Calculated properties

## Al1 B1 S4 Zn1 (#82)
r²SCAN+rVV10 results
magnetization M: 0.00 μB per atom

## Dy2Mn12P7 (dysprosium manganese phosphide) (#174)
r²SCAN results
remark: 4f moments left out
magnetization M: 0.00 μB per atom

## Mg1 S1 Se1 Zn1 (#156)
phonons at Γ and the response to a field (r²SCAN) results
AMSET input static dielectric constant ε0: 7.8
effective polar phonon energy: 40 meV

## Mg-Ta-Fe compound MgTa3Fe8 (#156)
r²SCAN results
incompressibility: 160 GPa

## HgTi3N2 (mercury titanium nitride) (#194)
r²SCAN results
D_calc: 8.17 g/cm3
E_hull (compound itself excluded from the hull): 17 meV per atom
crystal binding energy relative to isolated atoms: 5.41 eV per atom
electronic density of states at the Fermi level N(EF): 0.26 per eV per atom

## Ge1 Se2 Sr1 (#14)
HSE06 results
calculated lowest direct bandgap: 2.11 eV
bandgap calculated with spin–orbit coupling (SOC): 2.10 eV

## Ca1 Cu2 Se3 Si1 Te1 (#8)
r²SCAN results
enthalpy of formation: -0.72 eV per atom

## LuInO3 (lutetium indium oxide) (#148)
an optimally tuned hybrid with spin-orbit coupling results
calculated energy gap: 5.12 eV

## Hf-Ni-Zn compound HfNi12Zn3 (#229)
r²SCAN, from the optical spectrum results
free-carrier plasma frequency ωp: 4.00 eV

## La-Rh-Zn compound La2Rh4Zn3 (#64)
anisotropic Eliashberg theory in r²SCAN results
superconducting transition temperature from anisotropic Eliashberg theory in r2SCAN, including any correction for spin-orbit coupling: 0.2 K

## Ga2 Ge1 Te1 (#122)
r²SCAN results
enthalpy of formation: -0.24 eV per atom

## Hf2CoCuGe2 (hafnium cobalt copper germanide) (#156)
r²SCAN results
modulus of rigidity: 91 GPa
Young's modulus E: 227 GPa

## Dy2 S1 Se2 (#62)
HSE06 results
remark: 4f levels left out
calculated energy gap: 1.17 eV

## ScAl3N4 (scandium aluminum nitride) (#38), temperature: 300, grain: 20, mass of: Sc, mass: 69.7
Boltzmann equation in r²SCAN, with Sc's mass set to 69.7 results
directionally averaged κL at 300 K from the r2SCAN phonon BTE with one element's mass altered: 76.86 W/m-K
largest eigenvalue of κ_lat (r2SCAN, phonon BTE, T = 300 K, one element's mass altered): 106.39 W/m-K
κ_lat along the lowest-conductivity axis (T = 300 K, BTE, r²SCAN, mass of one atomic species changed): 61.66 W/m-K
κ_lat anisotropy ratio (max/min) at 300 K from the r2SCAN phonon BTE with mass substitution on a single element: 1.73
isotopically pure average lattice thermal conductivity at 300 K (r2SCAN, BTE, one element's mass changed): 76.91 W/m-K
mean phonon Γ/ω at 300 K (r2SCAN BTE, atomic mass of one species altered): 0.30 %

## PbCu2O2 (lead copper oxide) (#15)
r²SCAN+rVV10 results
highest AO figure of merit for longitudinal acoustic waves: 132.40 10⁻¹⁵ s³/kg
highest value of the Brillouin figure n⁷p²/(ρv): 1710.6 10⁻⁹ m² s/kg
pressure dependence of the mean index of refraction d⟨n⟩/dP: 32.01 10⁻³ per GPa
max. stress optical coefficient (SOC): 44.56 per TPa

## Hg2CdO2(SO4) (P-1)
HSE06 results
calculated lowest direct bandgap: 3.27 eV